Simulation summary

With DFT-HSE06, we obtain for CrO3 [P4/nmm] a calculated bandgap energy of 0.0 eV. When CrO3 (Ama2) is measured, the optical gap is 2.0 eV (crystalline).

With DFT-PBE, we obtain for W2Ni3Be [P63/mmc] an incompressibility of 254 GPa.

Calculations on Tl2Ba2Ca2Cu3O10 [I4/mmm] with DFT-r2SCAN yield a formation energy from the elements of -1.8 eV/atom.

Calculations on MnGaF3 [Cmcm] with r²SCAN+U yield a formation energy from the elements of -2.4 eV/atom.